At the r2SCAN on r2SCAN+rVV10 geometries level, a surface O atom (bonded to H and Si, and to Al of the adsorbate; donating an H bond to O; 0.1 Å below the adsorbate-free surface's top heavy atom) beside intact adsorbed Al(iBu)3 on α-cristobalite SiO2(101) with 4.9 single silanols per nm² (coverage 0.61 per nm²) shows a ground-state QTAIM charge of O of -1.55 e and a Bader charge on O in the core-hole state, including the charge of the hole of -1.09 e.